Simulation summary

Q: What does mBEEF give for a neutral molybdenum vacancy (site 1 of 5) in WMo₁₁ (space group Immm) (supercell of 24 atoms)?
A: The density of states N(E) averaged over approximately EF ± 0.4 eV is 0.662 states/eV per atom.

Q: What does DFT-r2SCAN give for a neutral iridium antisite on the silver site in Ru₆IrAg (space group P4/mmm) (supercell of 32 atoms)?
A: The density of states N(E) averaged over approximately EF ± 0.4 eV is 1.080 states/eV per atom.

Q: What does DFT-r2SCAN give for a neutral tantalum vacancy (site 1 of 3) in Ta₅NbRu₆ (space group C2/m) (supercell of 24 atoms)?
A: The density of states N(E) averaged over approximately EF ± 0.4 eV is 0.684 states/eV per atom.

Task: estimate the r²SCAN+rVV10 result for Ta substituting for Zr (next to 4 Mo and 9 Zr) in Zr5Mo (space group P4/mmm) (1 in 20).
Answer: density of states N(E) averaged over approximately EF ± 0.4 eV 1.369 states/eV per atom

Q: What does DFT-HSE06 give for Pt₂Co₅Al₇ (space group P2/m)?
A: The density of states N(E) averaged over approximately EF ± 0.4 eV is 0.248 states/eV per atom, the spin polarization near the Fermi level is 2.77 % and the maximum local spin moment is 1.265 Bohr magnetons.

Task: estimate the r²SCAN+D3(BJ)+SOC result for a substitutional tin impurity at the titanium site (7-fold site) in Ti₅Se₄ (space group I4/m) (1 out of 15).
Answer: density of states N(E) averaged over approximately EF ± 0.4 eV 0.654 states/eV per atom

Q: What does DFT-PBEsol give for Ti₆N (space group C2/m)?
A: The density of states N(E) averaged over approximately EF ± 0.4 eV is 0.964 states/eV per atom.

Task: estimate the DFT-PBEsol result for ZrTa4Nb3N8 (space group P3m1) (remark: doubtful).
Answer: density of states N(E) averaged over approximately EF ± 0.4 eV 0.249 states/eV per atom

Q: What does DFT-r2SCAN give for Au substituting for Pt (next to 11 Pt and 1 Ti) in TiPt8 (space group I4/mmm) (6.25% Au)?
A: The density of states N(E) averaged over approximately EF ± 0.4 eV is 0.772 states/eV per atom.

Q: What does SG4 give for HfZr₆In (space group P4/mmm)?
A: The density of states N(E) averaged over approximately EF ± 0.4 eV is 1.238 states/eV per atom.

Task: estimate the BEEF-vdW result for a neutral nickel vacancy in MnRh₄NiGa₂ (space group P4/mmm) (supercell of 32 atoms).
Answer: density of states N(E) averaged over approximately EF ± 0.4 eV 0.780 states/eV per atom, spin polarization near the Fermi level 15.56 %, net spin magnetisation per cell 21.31 Bohr magnetons and maximum local spin moment 3.416 Bohr magnetons

Task: estimate the r²SCAN+SOC result for a neutral Al-on-Pt antisite (site 1 of 2) in Pt3Cu2Al10 (space group I4/mmm) (30-atom cell).
Answer: density of states N(E) averaged over approximately EF ± 0.4 eV 0.320 states/eV per atom

Q: What does DFT-r2SCAN give for a neutral vanadium vacancy (site 2 of 2) in V₄W₃ (space group I4/mmm) (supercell of 35 atoms)?
A: The density of states N(E) averaged over approximately EF ± 0.4 eV is 1.011 states/eV per atom.

Task: estimate the DFT-HSE06 result for Zn substituting for Pd (11-fold site) in Ca2Pd6Ga (space group C2/m) (1 in 24).
Answer: density of states N(E) averaged over approximately EF ± 0.4 eV 0.259 states/eV per atom

Q: What does HSEsol give for Y₂Ni₄Ga₃Si (space group P4̄m2)?
A: The density of states N(E) averaged over approximately EF ± 0.4 eV is 0.462 states/eV per atom.

Q: What does DFT-PBEsol give for a substitutional arsenic impurity at the vanadium site in L12 VCo₃ (1 out of 8)?
A: The density of states N(E) averaged over approximately EF ± 0.4 eV is 1.031 states/eV per atom.

Task: estimate the r²SCAN+rVV10 result for Au substituting for Nb in A15 Nb3Al (space group Pm-3n) (1 in 24).
Answer: density of states N(E) averaged over approximately EF ± 0.4 eV 0.971 states/eV per atom

Task: estimate the DFT-HSE06 result for a substitutional titanium impurity at the tantalum site in TaW₇ (space group P4̄m2) (1 out of 4).
Answer: density of states N(E) averaged over approximately EF ± 0.4 eV 0.447 states/eV per atom

Task: estimate the DFT-r2SCAN result for a substitutional aluminum impurity at the silicon site in Ba₃Ga₂Si₂ (space group C2/m) (1 out of 10).
Answer: density of states N(E) averaged over approximately EF ± 0.4 eV 0.438 states/eV per atom

Q: What does DFT-r2SCAN give for Pt5AlSi (space group P4/mmm)?
A: The density of states N(E) averaged over approximately EF ± 0.4 eV is 0.419 states/eV per atom.

Task: estimate the DFT-HSE06 result for a neutral cobalt vacancy in Sc₂Co₆B (space group Fm3̄m) (supercell of 36 atoms).
Answer: density of states N(E) averaged over approximately EF ± 0.4 eV 0.283 states/eV per atom and maximum local spin moment 1.835 Bohr magnetons

Q: What does mBEEF give for Sb substituting for Sn (site 1 of 3) in TiFe6Sn6 (space group P6/mmm) (1 in 18) (remark: not the ground state)?
A: The density of states N(E) averaged over approximately EF ± 0.4 eV is 0.472 states/eV per atom, the spin polarization near the Fermi level is -27.31 %, the net spin magnetisation per cell is 46.3 Bohr magnetons and the maximum local spin moment is 2.582 Bohr magnetons.

Q: What does vdW-DF-cx give for Ba2Zn2Al (space group C2/m)?
A: The density of states N(E) averaged over approximately EF ± 0.4 eV is 0.748 states/eV per atom.

Q: What does N12 give for a substitutional germanium impurity at the silicon site in NbNi₉Si₂ (space group P4/mmm) (1 out of 8)?
A: The density of states N(E) averaged over approximately EF ± 0.4 eV is 0.520 states/eV per atom.